Task: estimate the r2SCAN result for Al₂AgZr (P4/mmm).
Answer: E_form -0.4 eV atom⁻¹

Q: What does r2SCAN give for PbYbCuSe3 (Pnma)?
A: The E_form is -1.1 eV atom⁻¹.